At the optB88-vdW//r²SCAN+rVV10 level, the reaction [C6H6N]* + MoCl5 → Cl* + [C6H6N]MoCl4 at a full inhibitor layer of aniline (bound by aniline + OH* → C6H6N* + H2O; 4.6 per nm²) on (-111) facet of monoclinic HfO2 bearing 2.3 terminal and 2.3 bridging hydroxyl (OH) groups per square nanometer (1.31 nm² cell) (remark: not checked against measurements) shows a reaction energy (from the separated reactants to the adsorbed products) of -1.46 eV and a reaction energy (from the separated reactants to the separated products) of -0.51 eV.